h-BN, pair made of a boron vacancy defect and hydrogen in an interstitial position (Vac(B)–H(i)), at the measured lattice, charge -2, C1 symmetry; DFT (PBEsol) (remark: the structure may be metastable in r2SCAN); H-N bond distance at the defect site: 1.092 Å; H···N distance from the defect H atom to the nearest acceptor it points toward: 1.587 Å
wurtzite GaN (P63mc), Sc on Ga's site next to interstitial H, charge +1, Cs symmetry; DFT (r2SCAN); H-N bond distance at the defect site: 1.023 Å; H···N distance from the defect H atom to the nearest acceptor it points toward: 2.229 Å; net μ_spin: 0 Bohr magnetons